Computed values

Formula; Symmetry; Method; Result
Hf2FeIr; P4/mmm; r2SCAN; "ratio of absorption cross-section to particle volume for a small sphere suspended in water at wavelengths of 400 to 700 nm 13 μm²/μm³; ratio of absorption cross-section to particle volume for a small sphere suspended in water at wavelengths of 700 to 1350 nm 6.7 μm²/μm³"
intermetallic Sr2Pt3ZnSn4; P-4m2; r2SCAN; "ratio of absorption cross-section to particle volume for a small sphere suspended in water at wavelengths of 400 to 700 nm 27 μm²/μm³; ratio of absorption cross-section to particle volume for a small sphere suspended in water at wavelengths of 700 to 1350 nm 6.5 μm²/μm³"
PtHBr; Ama2; r2SCAN+rVV10; "electric field gradient Vzz at H -0.77 ×10²¹ V/m²; quadrupole asymmetry parameter for hydrogen 0.48; magnitude of e²qQ/h at the H site 0.053 MHz; highest nuclear quadrupole resonance frequency of hydrogen 0.046 MHz; electric field gradient Vzz at Br -37.2 ×10²¹ V/m²; quadrupole asymmetry parameter for bromine 0.40"
SrCu2In2; C2/m; r2SCAN; "magnitude of e²qQ/h at the Cu site 26.6 MHz; highest nuclear quadrupole resonance frequency of copper 13.4 MHz; electric field gradient Vzz at In -14.7 ×10²¹ V/m²; quadrupole asymmetry parameter for indium 0.43; magnitude of e²qQ/h at the In site 275 MHz; highest nuclear quadrupole resonance frequency of indium 45.2 MHz"